Tl4ZrO4 (space group C2/m) by HSE06 → computed lowest direct bandgap 2.07 eV
CaCdSi (space group P-62m) by r²SCAN+rVV10 → density 4.54 g/cm³, energy above the convex hull of competing phases -19 meV/atom, E_coh per atom 3.24 eV atom⁻¹, density of states at the Fermi energy 0.027 per eV per atom
NaBiAl2O6 (space group R3) by a learned potential, on a structure that the potential relaxed and DFT didn't → MLIP formation energy (MLIP-relaxed structure, no DFT relaxation) -2.247 eV atom⁻¹, MLIP energy above competing phases (MLIP-relaxed structure, no DFT relaxation) 126 meV/atom
BaMnNiP2 (space group P4/nmm) by r2SCAN → V/N 19.8 A^3/atom
Gd2Co3Ru3B4 (space group P6/mmm) by r2SCAN → V/N 12.0 A^3/atom
Na8La2O7 (space group R-3m) by r2SCAN → density 3.82 g/cm³, energy above the convex hull of competing phases 35 meV/atom, E_coh per atom 4.18 eV atom⁻¹
CrHfN2 (space group I4_1/amd) by r2SCAN → formation energy per atom -1.35 eV atom⁻¹
PoSeS (space group Cm) by r²SCAN+D4 → V/N 28.5 A^3/atom
CsCuMgSe2 (space group I-4m2) by PBE → V/N 27.1 A^3/atom
NaLi3TiO4 (space group P-43m) by r²SCANh → formation energy per atom -2.37 eV atom⁻¹
PdO2 (space group Pnnm) by HSE06 → computed lowest direct bandgap 1.88 eV
TlWF7 (space group P3) by r2SCAN → V/N 17.6 A^3/atom